{"compound": "Ca3Ni2Rh2As4", "space_group": "P-3m1", "method": "r2SCAN", "average net Bader charge per Ca atom [e]": 1.42, "average net Bader charge per Ni atom [e]": -0.36, "average net Bader charge per Rh atom [e]": -0.28, "average net Bader charge per As atom [e]": -0.75}
{"compound": "KSbBrF3", "space_group": "P-1", "method": "r2SCAN", "average net Bader charge per K atom [e]": 0.90, "average net Bader charge per Sb atom [e]": 2.07, "average net Bader charge per Br atom [e]": -0.68, "average net Bader charge per F atom [e]": -0.77}
{"compound": "Ag5MnTe6", "space_group": "C2/m", "method": "r²SCAN+rVV10", "average net Bader charge per Ag atom [e]": 0.20, "average net Bader charge per Mn atom [e]": 0.92, "average net Bader charge per Te atom [e]": -0.32}
{"compound": "Ca2Ni5Si4", "space_group": "Fmmm", "method": "r2SCAN", "average net Bader charge per Ca atom [e]": 1.40, "average net Bader charge per Ni atom [e]": -0.63, "average net Bader charge per Si atom [e]": 0.09}
{"compound": "Cu2Au8Sn", "space_group": "C2/m", "method": "r2SCAN", "average net Bader charge per Cu atom [e]": 0.42, "average net Bader charge per Au atom [e]": -0.21, "average net Bader charge per Sn atom [e]": 0.87}
{"compound": "Ta4Nb5V", "space_group": "P4/mmm", "method": "r2SCAN", "average net Bader charge per Ta atom [e]": -0.12, "average net Bader charge per Nb atom [e]": 0.06, "average net Bader charge per V atom [e]": 0.17}
{"compound": "FeRhPd2", "space_group": "Pmmn", "method": "r2SCAN", "average net Bader charge per Fe atom [e]": 0.79, "average net Bader charge per Rh atom [e]": -0.20, "average net Bader charge per Pd atom [e]": -0.29}
{"compound": "Mg2P2Se6", "space_group": "R-3", "method": "r²SCAN+rVV10", "average net Bader charge per Mg atom [e]": 1.67, "average net Bader charge per P atom [e]": 0.42, "average net Bader charge per Se atom [e]": -0.70}
{"compound": "Na2CaZrO4", "space_group": "P2/m", "method": "r2SCAN", "average net Bader charge per Na atom [e]": 0.87, "average net Bader charge per Ca atom [e]": 1.52, "average net Bader charge per Zr atom [e]": 2.58, "average net Bader charge per O atom [e]": -1.46}
{"compound": "RbAgThSe3", "space_group": "Cmcm", "method": "r²SCAN+rVV10", "average net Bader charge per Rb atom [e]": 0.82, "average net Bader charge per Ag atom [e]": 0.14, "average net Bader charge per Th atom [e]": 2.22, "average net Bader charge per Se atom [e]": -1.06}
{"compound": "Zn2VWO6", "space_group": "P2_1/c", "method": "r²SCAN+U", "average net Bader charge per Zn atom [e]": 1.36, "average net Bader charge per V atom [e]": 1.97, "average net Bader charge per W atom [e]": 2.88, "average net Bader charge per O atom [e]": -1.26}
{"compound": "Sc4AgP", "space_group": "F-43m", "method": "r2SCAN", "average net Bader charge per Ag atom [e]": -2.00, "average net Bader charge per P atom [e]": -2.29}
{"compound": "SrIrAl5", "space_group": "P4/mmm", "method": "r2SCAN", "average net Bader charge per Sr atom [e]": 1.08, "average net Bader charge per Ir atom [e]": -4.98, "average net Bader charge per Al atom [e]": 0.78}
{"compound": "Cu4Au5Ge", "space_group": "P4/mmm", "method": "r2SCAN", "average net Bader charge per Cu atom [e]": 0.37, "average net Bader charge per Au atom [e]": -0.35, "average net Bader charge per Ge atom [e]": 0.26}
{"compound": "BaAu5", "space_group": "P6/mmm", "method": "r2SCAN", "average net Bader charge per Ba atom [e]": 1.42, "average net Bader charge per Au atom [e]": -0.28}
{"compound": "C12H33F12N6NaO12Si2", "space_group": "P-1", "method": "r²SCAN+rVV10", "average net Bader charge per Na atom [e]": 0.91, "average net Bader charge per Si atom [e]": 3.41, "average net Bader charge per C atom [e]": 1.02, "average net Bader charge per O atom [e]": -1.27, "average net Bader charge per N atom [e]": -1.13, "average net Bader charge per H atom [e]": 0.38}